{"compound": "A15 W", "system": "yttrium substitutional (YW) (14-fold site), 1-in-32 replacement", "method": "GGA-PBEsol", "electronic DOS in a window of about ±0.4 eV centered on the Fermi energy [states/eV per atom]": 0.506}